Simulation summary

## AsCd2In6P9Sn2(50-1) slab [C2, monoclinic]
r²SCAN+rVV10 results
surface energy: 0.84 J/m2

## Al4MgS8Zn(310) slab [F-43m, cubic]
r2SCAN meta-GGA results
surface energy: 0.68 J/m2

## GeNa2Sn4Zn(110) slab [Cc, monoclinic]
r2SCAN meta-GGA results
remark: may be polar
surface energy: 0.60 J/m2

## Al4C4Hf(10-10) slab [P6_3mc, hexagonal]
r2SCAN meta-GGA results
surface energy: 1.75 J/m2